First-principles data

[HSE06 on r2SCAN+rVV10 geometries] unsupported (011) nanosheet comprising 8 cationic layers of orthorhombic Pca21-Hf0.5Zr0.5O2, polar axis c, Hf and Zr in alternate planes, at -1.5% biaxial strain, bare, faces named by its polarization as cut (remark: not checked against measurements): energy of the equally strained parent crystal relative to the unstrained bulk monoclinic (P21/c) phase = 84.4 meV per cation